DFT-PBEsol predicts that Sn2Si3C3 (Pm) (-0.5% biaxial strain in the (100) plane) has a minimum optical phonon frequency ω_min at the Γ point (imaginary modes negative) of 80.39 cm-1. PET-MAD-S 1.6 (machine-learned potential) gives Ge4SSeTe2 (R3m, #160) a minimum optical phonon frequency ω_min at the Γ point (imaginary modes negative) of 43.30 cm-1.